Calculated properties

B3LYP-D4/C-PCM gives the fourth intermediate in the aqueous cleavage of the Si-N bond of Si(NHSiH3)2F-NHSiH3 (a cluster model of silicon nitride) by HF with H3O⁺ (3 further explicit waters, etchant at 1 mol/L, its parts already together, associative path; at this point: adduct) a Si–N distance to the leaving group of 1.771 Å, a new-bond length d(Si–O) of 1.870 Å and an angle between the newly formed bond and the leaving-group bond of 178 °.
r2SCAN+rVV10 predicts that a substrate-free ZrO₂ film with a thickness of 6 cation layers, cut parallel to the (100) plane of the polar Pca21 crystal (26 Å² surface cell with 2 O chemisorbed on each side in a peroxide configuration, polar along [001]) (remark: not checked against measurements; the k-mesh can miss a band edge) has an electron affinity from the bulk CBM, averaged over both surfaces of 4.62 eV.
harmonic transition-state theory on optB88-vdW//rev-vdW-DF2 gives RuO₂* → RuO* + O* on Ru(0001) (remark: the same calculation in rev-vdW-DF2 missed its lab check on barriers) a log10 k_fwd (s⁻¹) at 200 °C of 10.8, a log10 k_fwd (s⁻¹) at 300 °C of 11.2, a log10 k_fwd (s⁻¹) at 400 °C of 11.5, a log10 of the site-normalized backward rate constant in s⁻¹ at unit coverages, 300 °C of 7.0 and a log₁₀ of the surface reaction probability per collision from the gas phase at 300 °C of 0.0.
PBEsol predicts that La1 Rh3 Si2 [P6/mmm] (remark: not checked against measurements; the lattice has imaginary phonons at 295 K in one or more functionals) has a (ρ₀λ)_a, constant mean free path of 39.8 ×10⁻¹⁶ Ω m², a resistivity–mean free path product for transport along c, constant-λ approximation of 7.67 ×10⁻¹⁶ Ω m² and a direction-averaged ρ₀λ product (constant mean free path approximation) of 16.6 ×10⁻¹⁶ Ω m².
transition-state theory on optB88-vdW//r2SCAN+rVV10 (no better than guessing on published processes) gives the initial uptake of isopropoxodimethylaluminium with no inhibitor on clean (111) surface of copper in comparison with amorphous HfO₂ bearing 6.7 OH per square nanometer (10 Pa precursor partial pressure) (remark: r2SCAN+rVV10 missed its lab check on sticking probabilities; first steps on ideal surfaces, not a film's selectivity; one patch of a glass that a learned potential made; the limits are for a further step that takes 1 s or no time; this approach missed its lab check on selectivity; uptake on Cu(111) may be too high; uptake on HfO2 may be too high) a lower bound on the base-10 logarithm of the uptake rate on Cu(111) relative to HfO₂ at 350 °C of -1.3 and a log10(uptake rate on Cu(111) / uptake rate on HfO₂) at 350 °C, upper limit of -0.2.
r2SCAN predicts that N-terminated rock-salt TaN(111), 7 atomic planes thick, sandwiched between CsCl-type IrAl(110) (bottom layer first, near-coincidence cell with 8, 12 and 8 surface unit cells, strain no more than 3.2%, twist angles between neighbouring crystals' close-packed directions θ1 = 7°, θ2 = 7°) (remark: an idealized interface; a layer is distorted or partly rebuilt; a lower structure may exist) has a perpendicular distance from the topmost atomic plane of TaN to the first atomic plane of the IrAl above of 1.97 Å, a shortest N-Al contact at the top IrAl-on-TaN interface of 1.93 Å, a shortest N-Ir contact at the top IrAl-on-TaN interface of 2.14 Å, a shortest Ta-Al contact at the top IrAl-on-TaN interface of 2.90 Å and a shortest Ta-Ir contact at the top IrAl-on-TaN interface of 2.70 Å.
PBE0-D3(BJ) gives the gas-phase reaction MoO2(acac)2 → MoO2(CH3C(O)CHC(CH2)O) + Hacac (Hacac: acetylacetone (enol), acac: acetylacetonate) (remark: not checked against measurements) a molar reaction enthalpy at 298 K of 185.3 kJ mol⁻¹ and a ΔrS at 298 K, 1 bar of 188 J/(mol K).
PW6B95-D3(BJ)//ωB97X-D3(BJ) gives the gas-phase ligand-exchange reaction TiBr₄ + BCl₃ → TiBr₃Cl + BBrCl₂ (remark: not checked against measurements) a relative enthalpy ΔH of the singlet TS in step 2 of 2 at 298 K (separated reactants as zero) of 42.6 kJ mol⁻¹.